Simulation summary

Compound, Space group, Theory, PBEsol-calculated frequency of the lowest-lying cell-doubling phonon (negative for an unstable mode) [cm^-1], Highest Γ-point phonon frequency without LO-TO splitting (PBEsol) [cm^-1], Highest phonon frequency calculated with PBEsol [cm^-1], "PBEsol frequency of the most unstable phonon mode (negative, or 0 if no mode is unstable) [cm^-1]", Minimum PBEsol ω_opt at Γ (< 0 if imaginary) [cm^-1], Octahedral rotation mode frequency from PBEsol (negative values denote imaginary modes) [cm^-1]
cubic Cs2AgYBr6, "Fm-3m, #225", "PBEsol, harmonic", -13, 195, 226, -16, -16, -16